r2SCAN + T-matrix and Boltzmann transport gives a hydrogen substitutional on nitrogen (H_N) in BN in No. 216 (q = -2, H displaced from the lattice site on relaxation, similar to a vacancy–interstitial complex, without phonon–carrier scattering) (remark: this method missed its lab check on dopants that give free carriers; the defect's scattering is probably a little low) a threshold defect concentration (10% decrease in lattice thermal conductivity κ_lat, 300 K) of 5.5e+18 cm⁻³ and a threshold defect concentration (50% decrease in lattice thermal conductivity κ_lat, 300 K) of 7.2e+19 cm⁻³.

HSE06 (partly with r2SCAN force constants) + T-matrix and Boltzmann transport predicts that a hydrogen substitutional on arsenic (H_As) in zincblende GaAs in No. 216 (q = -2, H displaced from the lattice site on relaxation, similar to a vacancy–interstitial complex, without phonon–carrier scattering) (remark: the same calculation in r2SCAN missed its lab check on dopants that give free carriers; the defect's scattering is probably a little low; may not be converged in the phonon mesh; from a small supercell, whose images affect the defect strongly; rough, as an atom is too loosely held to be harmonic) has a threshold defect concentration (10% decrease in lattice thermal conductivity κ_lat, 300 K) of 1.3e+18 cm⁻³ and a threshold defect concentration (50% decrease in lattice thermal conductivity κ_lat, 300 K) of 2e+19 cm⁻³.

PBEsol (partly with r2SCAN force constants) + T-matrix and Boltzmann transport predicts that a vacancy on the P sublattice of zincblende GaP in No. 216 (charge state +1, free-carrier scattering neglected) (remark: the same calculation in r2SCAN missed its lab check on dopants that give free carriers; the defect's scattering is probably a little low; a lower structure may have been missed; this charge state may not be the stable one; rough, as an atom is too loosely held to be harmonic) has a threshold defect concentration (10% decrease in lattice thermal conductivity κ_lat, 300 K) of 8.2e+17 cm⁻³ and a threshold defect concentration (50% decrease in lattice thermal conductivity κ_lat, 300 K) of 1.4e+19 cm⁻³.

r2SCAN + T-matrix and Boltzmann transport gives a gallium substitutional on tin (Ga_Sn) in rutile SnO2 in No. 136 (-1 charge state, excluding phonon scattering by free carriers, isotropic average) (remark: this method missed its lab check on dopants that give free carriers; the defect's scattering is probably a little low) a threshold defect concentration (10% decrease in lattice thermal conductivity κ_lat, 300 K) of 1.3e+20 cm⁻³.

HSE06 (partly with r2SCAN force constants) + T-matrix and Boltzmann transport predicts that a sodium substitutional on indium (Na_In) in zincblende InP in No. 216 (charge state -2, free-carrier scattering neglected) (remark: the same calculation in r2SCAN missed its lab check on dopants that give free carriers; the defect's scattering is probably a little low) has a threshold defect concentration (10% decrease in lattice thermal conductivity κ_lat, 300 K) of 1.3e+18 cm⁻³ and a threshold defect concentration (50% decrease in lattice thermal conductivity κ_lat, 300 K) of 2.2e+19 cm⁻³.

r2SCAN + T-matrix and Boltzmann transport predicts that Ca on Si's site in 4H-SiC in P63mc (4H polytype, quasi-cubic (k) Si site, charge -2, no free-carrier scattering, averaged over directions) (remark: this method missed its lab check on dopants that give free carriers; the defect's scattering is probably a little low) has a threshold defect concentration (10% decrease in lattice thermal conductivity κ_lat, 300 K) of 2.4e+18 cm⁻³ and a threshold defect concentration (50% decrease in lattice thermal conductivity κ_lat, 300 K) of 6.3e+19 cm⁻³.

r2SCAN + T-matrix and Boltzmann transport gives a beryllium substitutional on gallium (Be_Ga) in wurtzite GaN (-1 charge state, excluding phonon scattering by free carriers, isotropic average) (remark: this method missed its lab check on dopants that give free carriers; the defect's scattering is probably a little low) a threshold defect concentration (10% decrease in lattice thermal conductivity κ_lat, 300 K) of 1.5e+19 cm⁻³ and a threshold defect concentration (50% decrease in lattice thermal conductivity κ_lat, 300 K) of 2.6e+20 cm⁻³.

r2SCAN + T-matrix and Boltzmann transport predicts that interstitial H in zinc-blende BP in F-43m (charge +1, no free-carrier scattering) (remark: this method missed its lab check on dopants that give free carriers; rough, as an atom is too loosely held to be harmonic; its structure depends on the supercell's size) has a threshold defect concentration (10% decrease in lattice thermal conductivity κ_lat, 300 K) of 3.8e+18 cm⁻³ and a threshold defect concentration (50% decrease in lattice thermal conductivity κ_lat, 300 K) of 7.2e+19 cm⁻³.

r2SCAN + T-matrix and Boltzmann transport predicts that a substitutional magnesium impurity (Mg_C) in cubic diamond (C) (q = +1, 3 unpaired spins, without phonon-carrier scattering) (remark: this method missed its lab check on dopants that give free carriers; leaves out scattering by the defect's spin or reorientation) has a threshold defect concentration (10% decrease in lattice thermal conductivity κ_lat, 300 K) of 1.7e+18 cm⁻³ and a threshold defect concentration (50% decrease in lattice thermal conductivity κ_lat, 300 K) of 2.5e+19 cm⁻³.

r2SCAN + T-matrix and Boltzmann transport gives a selenium substitutional on oxygen (Se_O) in B1 MgO (charge state q = 0) (remark: this method missed its lab check) a threshold defect concentration (10% decrease in lattice thermal conductivity κ_lat, 300 K) of 1.8e+19 cm⁻³ and a threshold defect concentration (50% decrease in lattice thermal conductivity κ_lat, 300 K) of 3.1e+20 cm⁻³.

PBEsol (partly with r2SCAN force constants) + T-matrix and Boltzmann transport predicts that a tin substitutional on zinc (Sn_Zn) in B4 ZnO (+2 charge state, excluding phonon scattering by free carriers, isotropic average) (remark: the same calculation in r2SCAN missed its lab check on dopants that give free carriers; the defect's scattering is probably a little low; the change in the bonds probably reaches beyond the atoms calculated) has a threshold defect concentration (10% decrease in lattice thermal conductivity κ_lat, 300 K) of 1.9e+19 cm⁻³ and a threshold defect concentration (50% decrease in lattice thermal conductivity κ_lat, 300 K) of 3e+20 cm⁻³.

PBEsol (partly with r2SCAN force constants) + T-matrix and Boltzmann transport gives a carbon interstitial (C_i) in wurtzite AlN in No. 186 (+2 charge state, excluding phonon scattering by free carriers, isotropic average) (remark: the same calculation in r2SCAN missed its lab check on dopants that give free carriers; the defect's scattering is probably a little low; from a small supercell, whose images affect the defect strongly) a threshold defect concentration (10% decrease in lattice thermal conductivity κ_lat, 300 K) of 3.1e+18 cm⁻³ and a threshold defect concentration (50% decrease in lattice thermal conductivity κ_lat, 300 K) of 4.6e+19 cm⁻³.